As measured, unstrained CdSe (zincblende, F-43m) has a band gap of 1.7 eV (300 K). With PBE0, we obtain for zincblende cadmium(II) selenide (+1.5% biaxial strain in the (111) plane) a computed minimum direct band gap of 1.765 eV.
Calculations on monoclinic HgZn₃Te₃S (Cm) with Stillinger-Weber (force field) yield a VRH shear modulus G of 22.55 GPa, a VRH-averaged elastic modulus E of 60.44 GPa, a highest Γ-point phonon frequency of the simulation cell of 401.7 1/cm, a mixing energy relative to HgZn₃S₄ and HgZn₃Te₄ in the Cm structure of 32.05 meV atom⁻¹, a polycrystalline Poisson's ratio ν (Hill average) of 0.340 and a longitudinal sound velocity vl (polycrystalline) of 3.885 km/s.